Calculated properties

* TaZn2Al (P4/mmm): PET-OMAD-S (machine-learned potential) V/N 14.7 A^3/atom
* monoclinic RbGaGeBr2Cl4 (C2): LDA V/N 28.8 A^3/atom
* rhombohedral MgBr2 (R-3m): PET-MAD-S 1.6+D3(BJ) (machine-learned potential) V/N 26.5 A^3/atom
* AgNCO (Cmcm), +1.6% biaxial strain in the (010) plane: r²SCAN+D4 V/N 15.1 A^3/atom